According to r2SCAN+rVV10, MoCl5 adsorbed on a full inhibitor layer of ethanol (bound by EtOH → C2H5O* + H*; 5.1 per nm²) on bare C54-TiSi2(001) (1.57 nm² cell) (remark: the adsorbed precursor is ionized, so this holds only at about one per cell; the slab has a lower form) has a shortest distance from the molecule's Cl to an inhibitor's H of 2.63 Å, a height of the precursor Mo atom above the topmost heavy atom of the undisturbed layer of 2.3 Å and a net Bader charge of the adsorbed molecule of -0.78 e.
According to r2SCAN+rVV10, MoCl5 adsorbed on a full inhibitor layer of phenylphosphonic acid (bound by PhPO3H2 + OH* → PC6H6O3* + H2O; 3.6 per nm²), less one molecule per cell, on amorphous Al2O3 with 7.2 OH/nm² (1.11 nm² cell) (remark: one patch of a glass that a learned potential made; the reference layer relaxed to a lower form; the slab has a lower form) has a shortest distance from the molecule's Cl to an inhibitor's H of 2.13 Å, a shortest distance from the molecule's Mo to an inhibitor's O of 2.18 Å, a height of the precursor Mo atom above the topmost heavy atom of the undisturbed layer of -1.1 Å and a net Bader charge of the adsorbed molecule of -0.17 e.
At the r2SCAN+rVV10 level, MoCl5 adsorbed on a full inhibitor layer of aniline (bound by aniline → C6H6N* + ½ H2; 3.3 per nm²) on bare Ru(10-10) (0.92 nm² cell) (remark: r2SCAN+rVV10's magnetism here may be an artefact; the adsorbed precursor is ionized, so this holds only at about one per cell) shows a shortest distance from the molecule's Cl to an inhibitor's H of 2.59 Å, a height of the precursor Mo atom above the topmost heavy atom of the undisturbed layer of 0.7 Å and a net Bader charge of the adsorbed molecule of -0.84 e.
At the r2SCAN+rVV10 level, MoCl5 adsorbed on a full inhibitor layer of acetylacetone (enol) (bound by Hacac + OH* → C5H7O2* + H2O; 2.8 per nm²) on Cu2O(100) with a bridging OH density of 5.6 nm⁻², as a model of the native oxide on Cu (1.43 nm² cell) (remark: the adsorbed precursor is ionized, so this holds only at about one per cell) shows a shortest distance from the molecule's Cl to an inhibitor's H of 2.56 Å, a height of the precursor Mo atom above the topmost heavy atom of the undisturbed layer of 2.4 Å and a net Bader charge of the adsorbed molecule of -0.86 e.